DFT results

aluminum nitride (AlN), S substitutional on N paired with a Zr substitutional on Al, charge -1, spin 1/2, about C1 symmetry, nucleus: Al with 3 N at 1.85 to 1.87 Å and 1 S at 2.18 Å, 3.77 Å from the atom with the most spin by DD-PBE0 on HSE06 geometries (remark: the ground state is unsure; the isotropic part lacks core polarization) → isotropic component of the aluminum-27 hyperfine interaction 20.8 MHz, ²⁷Al anisotropic hyperfine constant b (A∥ = a + 2b) 1.97 MHz
interstitial O in amorphous In-Ga-Zn-O with an In:Ga:Zn atomic ratio of 2:3:1, site whose q = 0 relaxed structure is a peroxide, cation distances 1.97 Å (Ga), 2.33 Å (In) and 2.57 Å (In) for one O, 2.28 and 2.43 Å (both In) for the other, n-type limit with E$_F$ at the CBM, ½O$_2$ reservoir by DD-PBE0 (remark: a learned potential made the glass; not checked against measurements, and a related check on crystals missed; one site in one model) → ΔE$_f$ (charge 0) 0.94 eV, ΔE$_f$ (charge -2) -2.33 eV
alpha-alumina, Y substitutional on Al paired with a Zn substitutional on Al, charge 0, spin 1/2, about C1 symmetry, nucleus: O with 4 Al at 1.86 to 2.00 Å, 2.48 Å from the atom with the most spin by r2SCAN on HSE06 geometries (remark: in a test radical the isotropic part was over 25% off the all-electron value) → isotropic ¹⁷O hyperfine constant A$_{iso}$ -16.0 MHz, anisotropic ¹⁷O hyperfine coupling constant b (A∥ = a + 2b) -16.3 MHz
O vacancy with 2 added H atoms near the amorphous HfO$_2$/amorphous SiO$_2$ interface, a-HfO$_2$ side of interface 1, d = 2.0 Å by HISS (remark: one site in one model; the passivant doesn't stay bonded at the defect; the defect moves or rebonds away from this site; an unsure charge correction; the same calculation in HSE06 missed its lab check) → Fermi level above the amorphous HfO$_2$ VBM at which charge states +4 and +2 have equal formation energy 3.07 eV
Au_2 on single-layer MoTe$_2$, most favorable adsorption geometry found, cluster unreacted with the surface by DFT (PBEsol) (remark: the same calculation in r2SCAN+rVV10 missed its lab check) → E$_b$ = [n E$_{adatom}$/slab − E$_{cluster}$/slab − (n − 1) E$_{slab}$]/n 0.59 eV, E$_{detach}$ (one atom to an isolated adatom) 1.19 eV, formation energy per metal atom (reference: bulk metal) 1.65 eV, average energy per atom needed to remove all atoms of the cluster from the surface to vacuum as free atoms 2.08 eV
a-HfO$_2$ functionalized with OH at 6.7 groups/nm², surface O atom (bonded to Hf, and to Al of the adsorbate; 0.1 Å below the adsorbate-free surface's top heavy atom) beside the adsorbed product of the step O-H* + AlMe2(OiPr) → O-AlMe(OiPr)* + CH4, adsorbate coverage of 0.84 per nm² by r2SCAN ΔSCF on r2SCAN+rVV10 geometries (remark: its lab check passed, but had no case like this; one small patch, and a learned potential made the glass; the product may have lower forms) → binding energy E$_b$ of the oxygen 1s level with respect to the vacuum level of the surface without adsorbates (calibrated to one measured line) 534.23 eV, O 1s chemical shift referenced to the substrate's own O 1s line -0.11 eV, ΔBE_initial(O 1s) vs. substrate peak -0.69 eV, final-state (screening) contribution to the O 1s binding energy shift from the substrate line 0.58 eV
PtSSe (S-Pt-Se from the bottom) on PtS$_2$ bilayer with both layers on AbC sites, site letters run upward, cations lowercase and anions uppercase, layers constrained to equal in-plane lattice constants by rev-vdW-DF2 with spin-orbit coupling (remark: not checked against measurements) → highest valence-band energy minus the top-side vacuum energy, at 0.23 of the way from the Γ point to the K point -5.004 eV, VBM weight on layer 1 from the bottom 40 %, VBM weight on layer 2 from the bottom 60 %, E$_C$ − E$_{vac}$,top at 0.87 of the Γ→K path -4.462 eV, CBM weight on layer 1 from the bottom 26 %, CBM weight on layer 2 from the bottom 74 %
ZnInGaO4 (R3m), Au on In's site, ordered model, neutral, averaged over directions by r2SCAN + T-matrix and Boltzmann transport (remark: this method missed its lab check; the real, disordered material conducts heat much less well) → κ$_L$ at 300 K with 1 × 10¹⁷ defects/cm³ 24.0 W/m·K, phononic thermal conductivity at 300 K with 1 × 10¹⁸ defects per cubic centimeter 23.9 W/m·K, κ$_{ph}$ (T = 300 K, n$_{def}$ = 1 × 10¹⁹ cm⁻³) 23.5 W/m·K, k$_{ph}$ (300 K, defect conc. 1e20 cm⁻³) 20.4 W/m·K, phonon heat conductivity for 1 × 10²¹ defects per cubic centimeter at 300 K 12.1 W/m·K